* Cs2PuBrCl5 in Cm: PBEsol+U (remark: doubtful: it includes the strain energy of another functional's geometry) energy relative to the composition-weighted average of Cs2PuCl6 and Cs2PuBr6 in their P-3m1 forms 2.157 meV/atom
* Cs2PuBr3Cl3 in P1: HSE06 (remark: doubtful: it includes the strain energy of another functional's geometry) energy relative to the composition-weighted average of Cs2PuCl6 and Cs2PuBr6 in their P-3m1 forms 2.444 meV/atom